First-principles data

Compound & Symmetry & Case & Theory & Result \\
\hline
PbHg5S6 & P3m1 & on the lattice of PbCd5S6 & DFT (PBEsol) & mean nearest-neighbour distance 2.547 Å; average Hg-site bond length (4 nearest neighbors) 2.535 Å \\
Ag5Se2Cl & C2/m & +2.4% biaxial strain in the (001) plane, other dimensions held & hybrid DFT (HSE06) & mean nearest-neighbour distance 2.632 Å; min. Ag–1NN distance 2.527 Å; maximum first-shell bond length around silver 3.603 Å \\
Sr3PbSn2O9 & P-3m1 & on the lattice of Ba3PbSn2O9 & hybrid DFT (HSE06) & mean nearest-neighbour distance 2.240 Å; average Sr-site bond length (12 nearest neighbors) 2.950 Å \\
V3Nb5 & P4/mmm, No. 123 & at the lattice parameters of V3Mo5 & DFT (r2SCAN) & mean nearest-neighbour distance 2.642 Å; average Nb-site bond length (8 nearest neighbors) 2.690 Å \\
SrMg5Ge2O & Cm, No. 8 & at the lattice parameters of SrMg5Sn2O & DFT (PBEsol) & mean nearest-neighbour distance 2.401 Å; avg. 1NN shell distance (Ge site) 3.286 Å \\
WTeO6 & Cmmm, No. 65 & +1.6% biaxial (100) strain at constant perpendicular cell length & DFT (r2SCAN) & mean nearest-neighbour distance 1.909 Å; min. O–1NN distance 1.888 Å; maximum first-shell bond length around oxygen 1.931 Å \\
2H-vanadium disulfide & P6_3/mmc, No. 194 & applied [1-100]–[0001] shear of +2.4% & rev-vdW-DF2 & mean nearest-neighbour distance 2.348 Å; min. S–1NN distance 2.347 Å; maximum first-shell bond length around sulfur 2.353 Å \\
MnFe2PtPd2 & P4mm, No. 99 & at the lattice parameters of MnFe2PtNi2 & DFT (PBEsol) & mean nearest-neighbour distance 2.536 Å; average Pd-site bond length (12 nearest neighbors) 2.562 Å \\